At the r²SCAN+rVV10 level, hafnium pentatelluride (#63) shows a total magnetic moment per atom of 0.00 μB/atom.
At the DFT (r2SCAN) level, MoSb2O6 (#2) shows a total magnetic moment per atom of 0.00 μB/atom.
At the DFT (r2SCAN) level, MoNi5 (P-62m) (remark: the magnetic order is undecided) shows a total magnetic moment per atom of 0.12 μB/atom.
At the r²SCAN+rVV10 level, BiInO2 (Pnma) shows a total magnetic moment per atom of 0.00 μB/atom.
According to DFT (r2SCAN), In3GaP4 (#121) has a total magnetic moment per atom of 0.00 μB/atom.
At the DFT (r2SCAN) level, Fe5Ga3Ge2 (P21) shows a total magnetic moment per atom of 0.98 μB/atom.
According to r²SCAN+rVV10, C6H8N4S (#15) has a total magnetic moment per atom of 0.00 μB/atom.
According to hybrid DFT (HSE06), K2ZrSi3O9 (#176) has a total magnetic moment per atom of 0.00 μB/atom.
At the r²SCAN+rVV10 level, Sc5Sb2 (#15) shows a total magnetic moment per atom of 0.36 μB/atom.
According to r²SCAN+rVV10, KCo2In9 (#191) (remark: the magnetic order is undecided) has a total magnetic moment per atom of 0.00 μB/atom.
According to DFT (r2SCAN), Pr2Rh3Si (#166) (remark: 4f moments left out) has a total magnetic moment per atom of 0.00 μB/atom.
According to DFT (r2SCAN), ThZn11 (#141) has a total magnetic moment per atom of 0.00 μB/atom.
At the r²SCAN+rVV10 level, Mg3HgS4 (#215) shows a total magnetic moment per atom of 0.00 μB/atom.
At the r²SCAN+rVV10 level, HgBi2 (P-3m1) shows a total magnetic moment per atom of 0.00 μB/atom.
According to DFT (r2SCAN), LaCu4Ag (Cmmm) has a total magnetic moment per atom of 0.00 μB/atom.
At the DFT (r2SCAN) level, Sr6YAl(BO3)6 (#148) shows a total magnetic moment per atom of 0.00 μB/atom.
According to DFT (r2SCAN), ZrMoO4 (#13) has a total magnetic moment per atom of 0.33 μB/atom.
At the r²SCAN+rVV10 level, PbHfO3 (R-3) shows a total magnetic moment per atom of 0.00 μB/atom.
At the DFT (PBEsol) level, Hf4BN2 (#166) shows a total magnetic moment per atom of 0.00 μB/atom.
According to r²SCAN+rVV10, MgSi2B2O8 (#2) has a total magnetic moment per atom of 0.00 μB/atom.
According to r²SCAN+rVV10, Mg2Al2Se3S2 (#164) has a total magnetic moment per atom of 0.00 μB/atom.
At the DFT (r2SCAN) level, TaSe (#166) shows a total magnetic moment per atom of 0.00 μB/atom.
According to DFT (r2SCAN), YNi6Ge4 (#166) (remark: the magnetic order is undecided) has a total magnetic moment per atom of 0.11 μB/atom.
According to r²SCAN+rVV10, Sr2CdTeO6 (#14) has a total magnetic moment per atom of 0.00 μB/atom.